orthorhombic ordered In0.5Ga0.5P (space group #31), -1% axial strain in the [100] direction | HSE06@PBE | computed E_g^dir: 1.810 eV [lab value: unstrained In0.5Ga0.5P (alloy, F-43m): band gap = 1.85 eV (direct)]
tetragonal ordered SrTi0.5Zr0.5O3 (space group #123), pressure: 6 GPa | PBE | computed E_g^dir: 2.596 eV